DFT results

RhPtAl2 (space group #123)
functional: AM05
remark: doubtful: it includes the strain energy of another functional's geometry
formation energy: -1.00 eV per atom

KEuPd5Ag5 (space group Cmm2)
functional: GGA-PBEsol
formation energy: -0.16 eV per atom

Pr2Cr15Pb2C3 (space group #166)
functional: GGA-PBE
formation energy: 0.21 eV per atom

cubic lead hafnium oxide
functional: GGA-PBE
formation energy: -2.57 eV per atom

rock-salt zirconium monosulfide
functional: GGA-PBEsol
formation energy: -1.56 eV per atom

sodium metaantimonate (space group #127)
functional: vdW-DF2
remark: doubtful: it includes the strain energy of another functional's geometry
formation energy: -1.34 eV per atom

TiMnSi2 (space group #31)
functional: r²SCAN
remark: doubtful: it includes the strain energy of another functional's geometry
formation energy: -0.44 eV per atom

GaSc3N4 (space group #12)
functional: GGA-PBEsol
formation energy: -1.57 eV per atom